DFT results

HSE run on polar Pca2₁ HfO2 containing Cr on 18.8% of cation sites together with compensating O-site vacancies on 4.69% of O sites, zero external stress, random alloy modelled by one Hf26Cr6O61 SQS (remark: not checked against measurements) finished: mean optical permittivity = 4.43
GGA-PBEsol run on α-Al2O3(0001) (hydroxylated, bridging OH: 15.3 nm⁻²), band of the Mo-O stretch of O bonded to Al and Mo (one mode per cell) at the reacting site before the step O-H* + O-MoF5* → (O)2MoF4* + HF (earlier: MoF6 binds at O-H and loses F as HF), A_cell = 1.4 nm² finished: mean length of the stretching bonds = 1.763 Å
r2SCAN molecular dynamics run on initially clean Ru(0001) surface with Cl at a coverage of 4.0 × 10¹⁴ cm⁻², recoil ejection of Cl from the surface, 0.76 nm² slab at 0 K, outermost Cl launched along the outward normal, 3 bonds to substrate Ru (remark: this method missed its lab check on differences between elements' cohesive energies) finished: threshold recoil energy = 3.96 eV, ratio of the threshold recoil energy to the frozen-atom removal energy = 1.01
RPBE//rev-vdW-DF2 run on surface reaction Zn(acac)(ads) → Zn(ads) + acac(ads) on Co(0001), acac: acetylacetonate (remark: this method puts whole depositions too far uphill) finished: reaction energy (each species adsorbed separately) = 0.96 eV
GGA-PBEsol run on wurtzite Al0.75Sc0.25N with La on 16.7% of the cation sites, (0001) film at +1% biaxial strain, one quasi-random Al28Sc12La8N48 cell, lowest unconstrained path found for polarization reversal in 48 formula units (remark: not checked against measurements) finished: switching barrier = 29.6 meV per formula unit
transition-state theory on HSE06-D3(BJ)//r2SCAN+rVV10 run on F-terminated Si(100)-(2×1) (one F per dimer atom), etch step (*Si)2(*SiF)SiF + H2O(g) → (*Si)2SiF(OH) + *SiHF (H2O breaking the Si-Si dimer bond), 1.18 nm² slab model (remark: r2SCAN+rVV10 missed its lab check on barriers) finished: log10 of the rate of crossing the barrier in s⁻¹ (from the gas at 1 Torr, per free site, 25 °C) = -9.5, log10 of the rate of crossing the barrier in s⁻¹ (from the gas at 1 Torr, per free site, 250 °C) = -4.4, log10 of the rate of crossing the barrier in s⁻¹ (from the gas at 1 Torr, per free site, 600 °C) = -1.6, log10 of the rate constant of crossing the barrier in s⁻¹ (from the adsorbed state, 25 °C) = -6.0, log10 of the rate constant of crossing the barrier in s⁻¹ (from the adsorbed state, 250 °C) = 1.6, log10 of the rate constant of crossing the barrier in s⁻¹ (from the adsorbed state, 600 °C) = 5.7
scalar-relativistic r2SCAN run on pair of neutral Na and S atoms in vacuum, lowest-energy spin-unrestricted solution found finished: net number of unpaired spins (0.4 Å apart) = 3, net number of unpaired spins (0.45 Å apart) = 1, net number of unpaired spins (0.5 Å apart) = 1, net number of unpaired spins (0.6 Å apart) = 1, net number of unpaired spins (0.7 Å apart) = 1, net number of unpaired spins (0.8 Å apart) = 1
ωB97M-V//ωB97X-D3(BJ) run on gaseous Mg(vinyl), name: vinylmagnesium (remark: not checked against measurements) finished: adiabatic ionization energy = 6.61 eV
PBE0-D3(BJ) run on gaseous GeCl3(SMe) finished: shortest Ge-Cl distance (centre to ligand) = 2.121 Å, longest Ge-Cl distance (centre to ligand) = 2.134 Å, Ge-S distance (centre to ligand) = 2.174 Å, intrinsic atomic orbital charge on the central Ge = 0.93 e, Bader charge on the central Ge = 1.83 e
r2SCAN + defect scattering theory run on monoclinic CuAl (C2/m, No. 12), point defect Ni_Cu, Cu site, Wyckoff position 4i, nearest neighbor Al at 2.38 Å, β = 125° (remark: not checked against measurements) finished: residual resistivity in the dilute limit (averaged over directions) = 0.921 μΩ cm per at.%, residual resistivity in the dilute limit (along a) = 1.09 μΩ cm per at.%, residual resistivity in the dilute limit (along b) = 0.777 μΩ cm per at.%, residual resistivity in the dilute limit (along c) = 0.830 μΩ cm per at.%
HSE run on alpha-aluminium fluoride (R-3c, No. 167), point defect Ta_i (remark: a lower state may be missing; spin-orbit coupling matters here, and is left out; less sure for a partly filled d or f shell; a charge may not be stable; the host's gap may be too narrow; this method missed its lab check) finished: transition level above valence band (0/-1) = 9.13 eV, transition level below conduction band (0/-1) = 1.40 eV, transition level above valence band (-1/-2) = 9.25 eV, transition level below conduction band (-1/-2) = 1.28 eV
HSE run on Nb2CP MAX phase, r2SCAN lattice parameters and atomic positions finished: product ρλ of resistivity and mean free path (constant mean free path, along a) = 13.2 ×10⁻¹⁶ Ω m², product ρλ of resistivity and mean free path (constant mean free path, along c) = 11.5 ×10⁻¹⁶ Ω m², product ρλ of resistivity and mean free path (constant mean free path, from the conductivity's mean over directions) = 12.6 ×10⁻¹⁶ Ω m²
HSE06-D3(BJ)//r2SCAN+rVV10 run on amorphous Si3N4, surface groups: 4.3 NH2/nm² + 4.3 NH/nm², reaction Si(OH)(OtBu)3 → C12H27O4Si* + H* (by O-H scission, opening one of the surface's Si-N bonds; Si(OH)(OtBu)3 = tris(tert-butoxy)(hydroxy)silane), slab cell with a surface area of 1.16 nm² (remark: not checked against measurements; its edge-sharing tetrahedra may be unusually reactive; one patch of a glass that a learned potential made; the slab has a lower form) finished: reaction energy (from the separated reactants to the adsorbed products, with the surface annealed) = -1.88 eV
PBEsol on r2SCAN geometries run on cubic zinc(II) selenide (ZnSe) (F-43m, No. 216), coherent twin interface on the (111) plane, twinned by rotation, not reflection, normal strain −3%, stress held constant and its work counted finished: step in an electron's potential energy across the fault (going towards the cation face) = 0.007 eV
a collision-limit estimate on r2SCAN-D4//PBE0-D3(BJ) run on gas-phase reaction TaCl5(NH3) → TaCl5 + NH3 (remark: not checked against measurements) finished: log10 of an upper bound on the high-pressure rate constant in s⁻¹ (200 °C) = 5.5, log10 of an upper bound on the high-pressure rate constant in s⁻¹ (300 °C) = 7.6, log10 of an upper bound on the high-pressure rate constant in s⁻¹ (400 °C) = 9.1
ωB97M-V/SMD//B3LYP-D4 run on the aqueous cleavage of the B-O bond of BF2-OSi(OH)3 (a cluster model of borosilicate glass) by H3PO4, 3 further explicit waters, etchant at 1 mol/L, associative path (remark: this method missed its lab check; no saddle was found, so a constrained structure stands in for it) finished: Gibbs energy of the first transition state relative to the separated reactants (B-O forms and H transfer, 25 °C) = 16.1 kJ/mol, Gibbs energy of the third transition state relative to the separated reactants (B-O breaks, 25 °C) = 42.0 kJ/mol
r2SCAN+rVV10 run on In+Ta co-substituted HfO2 with the tetragonal P42/nmc structure (cation-site fractions: 3.12% In, 3.12% Ta), zero external stress, random alloy modelled by one Hf30InTaO64 SQS (remark: the cell is held, and may deform if free) finished: mean Born effective charge of In = 3.60 e, mean Born effective charge of Hf = 5.27 e, mean Born effective charge of Ta = 6.17 e, mean Born effective charge of O = -2.62 e
r2SCAN-D4/SMD//B3LYP-D4 run on aqueous cleavage of the Si-Si bond of SiH3-SiH3 (a cluster model of silicon) by HF with HCl, reactants plus 3 explicit H2O, preformed etchant complex conc. 1 M, direct non-adduct route (remark: this method missed its lab check; the change with temperature is unreliable) finished: log10 of the Eyring rate per bond in s⁻¹ (80 °C, 1 mol/L of preassociated etchant) = -5.1
r2SCAN+rVV10 run on rearranged model of OH-containing a-SiO2 with HF adsorbed at an areal density of 4.1 nm⁻², A = 1.45 nm² per surface cell (remark: a rebuilt layer, which a real surface needn't reach; one patch of a glass that a learned potential made) finished: shift of the vacuum level from the unmodified surface (against the potential deep in the slab) = 0.25 eV
harmonic transition-state theory on r2SCAN+rVV10//rev-vdW-DF2 run on reaction C5H6* → C5H5* + H* on the Si-terminated TaSi2(10-12) surface (remark: the same calculation in rev-vdW-DF2 missed its lab check on barriers; a much lower path may exist) finished: log10 of the forward rate constant in s⁻¹ (200 °C) = 2.6, log10 of the forward rate constant in s⁻¹ (300 °C) = 4.6, log10 of the forward rate constant in s⁻¹ (400 °C) = 6.1, log10 of the backward rate constant in s⁻¹ (300 °C, per site at unit coverages) = 3.5, log10 of the reaction probability per collision from the gas (300 °C) = -1.0
HSE06 ΔSCF run on film of Hf0.5Zr0.5O2 on SiO2-covered Si(001), Si atom (bonded to 4 Si at 2.35 to 2.37 Å; 7.2 Å into the Si from the Si/SiO2 interface at the channel's upper face) in a stack (remark: atoms' shifts narrowly missed their lab check; one small model of the interface; the frozen core made Si's shifts 12% too large in test molecules) finished: core-level Si 2p binding-energy shift (relative to the mean line inside the Si) = 0.00 eV
B3LYP-D4/C-PCM run on the first intermediate in the aqueous cleavage of the Si-O bond of SiH2(OH)-OSiH3 (a cluster model of hydrogen silsesquioxane) by HF with H3O⁺, 3 further explicit waters, etchant at 1 mol/L, its parts already together, associative path; at this point: adduct finished: Si-O distance (bond to the leaving group) = 1.690 Å, Si-F distance (new bond) = 1.700 Å, angle between the new bond and the bond to the leaving group = 95 degrees
rev-vdW-DF2 run on atomic oxygen overlayer on the iridium (211) surface, lateral cell area: 1.09 nm² (remark: the surface itself rearranges; a forced packing, past saturation) finished: mean formation energy per adsorbate (20.1 per nm², against O2(g)) = -1.07 eV
r2SCAN-D4//ωB97X-D3(BJ) run on the gas-phase dissociation SnCl2(NMe2) → SnCl2 + NMe2 (remark: not checked against measurements) finished: bond dissociation energy at 0 K = 1.09 eV